{"formula": "BeCN2", "sg": "Amm2", "xc": "hybrid DFT (HSE06)", "valence-band Nv*K* at the HSE06 level": 7.4, "HSE06 hole effective mass along the lightest direction [m_e]": 0.40, "smallest HSE06 direct gap between the top two valence bands near the band edge [eV]": 0.76, "assured valence-band Fermi surface complexity factor Nv*K* from HSE06": 3.6, "assured hole density-of-states effective mass (HSE06) [m_e]": 2.11}
{"formula": "AgGaOS", "sg": "P2_1/c", "xc": "hybrid DFT (HSE06)", "valence-band Nv*K* at the HSE06 level": 7.8, "HSE06 hole effective mass along the lightest direction [m_e]": 0.97, "largest principal hole effective mass (HSE06) [m_e]": 7.57, "smallest HSE06 direct gap between the top two valence bands near the band edge [eV]": 0.02, "assured valence-band Fermi surface complexity factor Nv*K* from HSE06": 7.8, "assured hole density-of-states effective mass (HSE06) [m_e]": 5.08}
{"formula": "r-BN", "sg": "R3m", "xc": "hybrid DFT (HSE06)", "valence-band Nv*K* at the HSE06 level": 16.7, "HSE06 hole effective mass along the lightest direction [m_e]": 0.64, "largest principal hole effective mass (HSE06) [m_e]": 4.42, "assured valence-band Fermi surface complexity factor Nv*K* from HSE06": 16.7, "assured hole density-of-states effective mass (HSE06) [m_e]": 5.85}
{"formula": "LiCa2SbO", "sg": "P4/mmm", "xc": "hybrid DFT (HSE06)", "valence-band Nv*K* at the HSE06 level": 1.9, "HSE06 hole effective mass along the lightest direction [m_e]": 0.07, "largest principal hole effective mass (HSE06) [m_e]": 0.57, "smallest HSE06 direct gap between the top two valence bands near the band edge [eV]": 0.50, "assured valence-band Fermi surface complexity factor Nv*K* from HSE06": 1.9, "assured hole density-of-states effective mass (HSE06) [m_e]": 0.27}
{"formula": "Cd4OS3", "sg": "Pmn2_1", "xc": "hybrid DFT (HSE06)", "valence-band Nv*K* at the HSE06 level": 1.3, "HSE06 hole effective mass along the lightest direction [m_e]": 0.62, "largest principal hole effective mass (HSE06) [m_e]": 2.20, "smallest HSE06 direct gap between the top two valence bands near the band edge [eV]": 0.02, "assured valence-band Fermi surface complexity factor Nv*K* from HSE06": 1.3, "assured hole density-of-states effective mass (HSE06) [m_e]": 1.38}
{"formula": "ZnAl2SnN4", "sg": "I-42m", "xc": "hybrid DFT (HSE06)", "valence-band Nv*K* at the HSE06 level": 3.0, "HSE06 hole effective mass along the lightest direction [m_e]": 0.96, "largest principal hole effective mass (HSE06) [m_e]": 1.29, "smallest HSE06 direct gap between the top two valence bands near the band edge [eV]": 0.01, "assured valence-band Fermi surface complexity factor Nv*K* from HSE06": 3.0, "assured hole density-of-states effective mass (HSE06) [m_e]": 2.20}
{"formula": "ZnAlAsSe", "sg": "R3m", "xc": "hybrid DFT (HSE06)", "valence-band Nv*K* at the HSE06 level": 1.1, "HSE06 hole effective mass along the lightest direction [m_e]": 0.37, "largest principal hole effective mass (HSE06) [m_e]": 1.50, "smallest HSE06 direct gap between the top two valence bands near the band edge [eV]": 0.08, "assured valence-band Fermi surface complexity factor Nv*K* from HSE06": 1.1, "assured hole density-of-states effective mass (HSE06) [m_e]": 0.52}
{"formula": "BeAlB", "sg": "F-43m", "xc": "hybrid DFT (HSE06)", "valence-band Nv*K* at the HSE06 level": 8.2, "HSE06 hole effective mass along the lightest direction [m_e]": 0.31, "largest principal hole effective mass (HSE06) [m_e]": 0.31, "smallest HSE06 direct gap between the top two valence bands near the band edge [eV]": 0.00, "assured valence-band Fermi surface complexity factor Nv*K* from HSE06": 8.2, "assured hole density-of-states effective mass (HSE06) [m_e]": 1.26}
{"formula": "InI", "sg": "Fm-3m", "xc": "hybrid DFT (HSE06)", "valence-band Nv*K* at the HSE06 level": 3.8, "HSE06 hole effective mass along the lightest direction [m_e]": 0.24, "largest principal hole effective mass (HSE06) [m_e]": 0.24, "smallest HSE06 direct gap between the top two valence bands near the band edge [eV]": 2.29, "assured valence-band Fermi surface complexity factor Nv*K* from HSE06": 3.8, "assured hole density-of-states effective mass (HSE06) [m_e]": 0.58}
{"formula": "ZnRe2O8", "sg": "P-3m1", "xc": "hybrid DFT (HSE06)", "valence-band Nv*K* at the HSE06 level": 4.3, "HSE06 hole effective mass along the lightest direction [m_e]": 3.66, "largest principal hole effective mass (HSE06) [m_e]": 3.92, "smallest HSE06 direct gap between the top two valence bands near the band edge [eV]": 0.00, "assured valence-band Fermi surface complexity factor Nv*K* from HSE06": 3.4, "assured hole density-of-states effective mass (HSE06) [m_e]": 6.25}
{"formula": "Cd2TeS", "sg": "P-4m2", "xc": "hybrid DFT (HSE06)", "valence-band Nv*K* at the HSE06 level": 0.9, "HSE06 hole effective mass along the lightest direction [m_e]": 0.31, "largest principal hole effective mass (HSE06) [m_e]": 0.95, "smallest HSE06 direct gap between the top two valence bands near the band edge [eV]": 0.22, "assured valence-band Fermi surface complexity factor Nv*K* from HSE06": 0.9, "assured hole density-of-states effective mass (HSE06) [m_e]": 0.39}
{"formula": "IrSCl", "sg": "P6_3mc", "xc": "hybrid DFT (HSE06)", "valence-band Nv*K* at the HSE06 level": 3.0, "HSE06 hole effective mass along the lightest direction [m_e]": 1.37, "largest principal hole effective mass (HSE06) [m_e]": 1.47, "smallest HSE06 direct gap between the top two valence bands near the band edge [eV]": 0.17, "assured valence-band Fermi surface complexity factor Nv*K* from HSE06": 3.0, "assured hole density-of-states effective mass (HSE06) [m_e]": 2.96}
{"formula": "Ba2ZnP2", "sg": "Ibam", "case": "carriers: both", "xc": "hybrid DFT (HSE06)", "valence-band Nv*K* at the HSE06 level": 11.7, "assured valence-band Fermi surface complexity factor Nv*K* from HSE06": 10.6, "smallest HSE06 direct gap between the top two valence bands near the band edge [eV]": 0.04, "average effective mass of the heavier carrier (HSE06) [m_e]": 0.55}
{"formula": "CsK2P", "sg": "P63mc", "xc": "hybrid DFT (HSE06)", "valence-band Nv*K* at the HSE06 level": 2.8, "HSE06 hole effective mass along the lightest direction [m_e]": 2.10, "largest principal hole effective mass (HSE06) [m_e]": 2.39, "smallest HSE06 direct gap between the top two valence bands near the band edge [eV]": 0.01, "assured valence-band Fermi surface complexity factor Nv*K* from HSE06": 2.3, "assured hole density-of-states effective mass (HSE06) [m_e]": 4.16}
{"formula": "In2MoN4", "sg": "Fd-3m", "xc": "hybrid DFT (HSE06)", "valence-band Nv*K* at the HSE06 level": 2.4, "HSE06 hole effective mass along the lightest direction [m_e]": 0.69, "largest principal hole effective mass (HSE06) [m_e]": 0.69, "smallest HSE06 direct gap between the top two valence bands near the band edge [eV]": 0.01, "assured valence-band Fermi surface complexity factor Nv*K* from HSE06": 2.4, "assured hole density-of-states effective mass (HSE06) [m_e]": 1.23}
{"formula": "NaCl-type NaH", "xc": "hybrid DFT (HSE06)", "valence-band Nv*K* at the HSE06 level": 8.0, "HSE06 hole effective mass along the lightest direction [m_e]": 1.43, "largest principal hole effective mass (HSE06) [m_e]": 1.43, "assured valence-band Fermi surface complexity factor Nv*K* from HSE06": 8.0, "assured hole density-of-states effective mass (HSE06) [m_e]": 5.73}
{"formula": "W3MoSe8", "sg": "P-6m2", "xc": "hybrid DFT (HSE06)", "valence-band Nv*K* at the HSE06 level": 2.5, "HSE06 hole effective mass along the lightest direction [m_e]": 0.49, "largest principal hole effective mass (HSE06) [m_e]": 4.57, "smallest HSE06 direct gap between the top two valence bands near the band edge [eV]": 0.00, "assured valence-band Fermi surface complexity factor Nv*K* from HSE06": 0.9, "assured hole density-of-states effective mass (HSE06) [m_e]": 0.84}
{"formula": "SiC", "sg": "R-3m", "xc": "hybrid DFT (HSE06)", "valence-band Nv*K* at the HSE06 level": 1.6, "HSE06 hole effective mass along the lightest direction [m_e]": 0.71, "smallest HSE06 direct gap between the top two valence bands near the band edge [eV]": 0.02, "assured valence-band Fermi surface complexity factor Nv*K* from HSE06": 1.6, "assured hole density-of-states effective mass (HSE06) [m_e]": 1.45}
{"formula": "In2WN4", "sg": "I-42d", "xc": "hybrid DFT (HSE06)", "valence-band Nv*K* at the HSE06 level": 1.5, "HSE06 hole effective mass along the lightest direction [m_e]": 1.96, "largest principal hole effective mass (HSE06) [m_e]": 2.10, "smallest HSE06 direct gap between the top two valence bands near the band edge [eV]": 0.02, "assured valence-band Fermi surface complexity factor Nv*K* from HSE06": 1.5, "assured hole density-of-states effective mass (HSE06) [m_e]": 2.71}
{"formula": "InS", "sg": "C2/m", "xc": "hybrid DFT (HSE06)", "valence-band Nv*K* at the HSE06 level": 2.7, "HSE06 hole effective mass along the lightest direction [m_e]": 0.27, "largest principal hole effective mass (HSE06) [m_e]": 1.32, "smallest HSE06 direct gap between the top two valence bands near the band edge [eV]": 1.04, "assured valence-band Fermi surface complexity factor Nv*K* from HSE06": 2.7, "assured hole density-of-states effective mass (HSE06) [m_e]": 0.98}
{"formula": "galena (PbS)", "sg": "Fm-3m", "case": "carriers: both", "xc": "hybrid DFT (HSE06)", "valence-band Nv*K* at the HSE06 level": 3.5, "assured valence-band Fermi surface complexity factor Nv*K* from HSE06": 3.5, "smallest HSE06 direct gap between the top two valence bands near the band edge [eV]": 2.06}
{"formula": "TiSnO3", "sg": "I4/m", "xc": "hybrid DFT (HSE06)", "valence-band Nv*K* at the HSE06 level": 1.1, "HSE06 hole effective mass along the lightest direction [m_e]": 0.66, "largest principal hole effective mass (HSE06) [m_e]": 2.10, "smallest HSE06 direct gap between the top two valence bands near the band edge [eV]": 1.12, "assured valence-band Fermi surface complexity factor Nv*K* from HSE06": 1.1, "assured hole density-of-states effective mass (HSE06) [m_e]": 0.89}
{"formula": "LiTlS", "sg": "R-3m", "xc": "hybrid DFT (HSE06)", "valence-band Nv*K* at the HSE06 level": 1.6, "HSE06 hole effective mass along the lightest direction [m_e]": 0.21, "largest principal hole effective mass (HSE06) [m_e]": 1.21, "smallest HSE06 direct gap between the top two valence bands near the band edge [eV]": 1.38, "assured valence-band Fermi surface complexity factor Nv*K* from HSE06": 1.6, "assured hole density-of-states effective mass (HSE06) [m_e]": 0.66}
{"formula": "WAs2Te2", "sg": "P3m1", "xc": "hybrid DFT (HSE06)", "valence-band Nv*K* at the HSE06 level": 1.8, "HSE06 hole effective mass along the lightest direction [m_e]": 0.61, "largest principal hole effective mass (HSE06) [m_e]": 0.96, "smallest HSE06 direct gap between the top two valence bands near the band edge [eV]": 0.83, "assured valence-band Fermi surface complexity factor Nv*K* from HSE06": 1.0, "assured hole density-of-states effective mass (HSE06) [m_e]": 0.57}
{"formula": "Tl2SrTe2", "sg": "P4/nmm", "xc": "hybrid DFT (HSE06)", "valence-band Nv*K* at the HSE06 level": 11.3, "HSE06 hole effective mass along the lightest direction [m_e]": 0.19, "largest principal hole effective mass (HSE06) [m_e]": 36.58, "smallest HSE06 direct gap between the top two valence bands near the band edge [eV]": 0.00, "assured valence-band Fermi surface complexity factor Nv*K* from HSE06": 11.3, "assured hole density-of-states effective mass (HSE06) [m_e]": 1.44}
{"formula": "Ba4Sr4PbFe4Hf2O16Br6", "sg": "P2/m", "xc": "hybrid DFT (HSE06)", "remark": "without spin-orbit coupling", "valence-band Nv*K* at the HSE06 level": 2.2, "HSE06 hole effective mass along the lightest direction [m_e]": 0.95, "smallest HSE06 direct gap between the top two valence bands near the band edge [eV]": 0.09, "assured valence-band Fermi surface complexity factor Nv*K* from HSE06": 2.2, "assured hole density-of-states effective mass (HSE06) [m_e]": 2.48}
{"formula": "Sr4Sb2Se", "sg": "I-42d", "case": "carriers: both", "xc": "hybrid DFT (HSE06)", "valence-band Nv*K* at the HSE06 level": 0.8, "assured valence-band Fermi surface complexity factor Nv*K* from HSE06": 0.8, "smallest HSE06 direct gap between the top two valence bands near the band edge [eV]": 0.16, "HSE06 density-of-states mass max(mde, mdh) [m_e]": 0.39}
{"formula": "Zr2Se3S3", "sg": "Pm", "xc": "hybrid DFT (HSE06)", "valence-band Nv*K* at the HSE06 level": 2.5, "HSE06 hole effective mass along the lightest direction [m_e]": 0.20, "largest principal hole effective mass (HSE06) [m_e]": 4.63, "smallest HSE06 direct gap between the top two valence bands near the band edge [eV]": 0.33, "assured valence-band Fermi surface complexity factor Nv*K* from HSE06": 2.5, "assured hole density-of-states effective mass (HSE06) [m_e]": 0.91}
{"formula": "CaIn2Se4", "sg": "Cccm", "xc": "hybrid DFT (HSE06)", "valence-band Nv*K* at the HSE06 level": 2.0, "HSE06 hole effective mass along the lightest direction [m_e]": 0.43, "largest principal hole effective mass (HSE06) [m_e]": 1.02, "smallest HSE06 direct gap between the top two valence bands near the band edge [eV]": 0.00, "assured valence-band Fermi surface complexity factor Nv*K* from HSE06": 1.9, "assured hole density-of-states effective mass (HSE06) [m_e]": 1.05}
{"formula": "Hg3V2O6", "sg": "P2_1/c", "xc": "hybrid DFT (HSE06)", "valence-band Nv*K* at the HSE06 level": 1.3, "HSE06 hole effective mass along the lightest direction [m_e]": 0.46, "largest principal hole effective mass (HSE06) [m_e]": 3.27, "smallest HSE06 direct gap between the top two valence bands near the band edge [eV]": 1.29, "assured valence-band Fermi surface complexity factor Nv*K* from HSE06": 1.3, "assured hole density-of-states effective mass (HSE06) [m_e]": 1.04}
{"formula": "MoAs2Te2", "sg": "P3m1", "xc": "hybrid DFT (HSE06)", "valence-band Nv*K* at the HSE06 level": 1.0, "HSE06 hole effective mass along the lightest direction [m_e]": 1.23, "largest principal hole effective mass (HSE06) [m_e]": 3.45, "smallest HSE06 direct gap between the top two valence bands near the band edge [eV]": 0.76, "assured valence-band Fermi surface complexity factor Nv*K* from HSE06": 1.0, "assured hole density-of-states effective mass (HSE06) [m_e]": 1.53}